Calculations on a neutral vacancy on the fluorine sublattice (next to 1 Al) in AlMgNa2F7 weberite (simulation box of 44 atoms) with r2SCAN+D4 yield a total spin moment ms of the cell of 1 Bohr magnetons and a maximum spin magnetic moment on a single atom of 0.047 Bohr magnetons. With HISS, we obtain for Ag2CaS2(11-20) (P-3m1, trigonal) (10.3 Å thick layer) (remark: doubtful: it includes the strain energy of another functional's geometry) a surface energy γ of 0.7 J m-2. Calculations on AlIn4P3Sb2(100) (I-4m2, tetragonal) (6.4 Å thick layer) with DFT-PBEsol yield a calculated Eg of 0.0 eV. Calculations on a neutral zinc antisite on the tellurium site (site 5 of 5) in Zn4Mg2SeTe5 (P3m1, trigonal) (simulation box of 36 atoms) with r2SCAN+D3(BJ)-ATM yield a maximum spin magnetic moment on a single atom of 0.218 Bohr magnetons.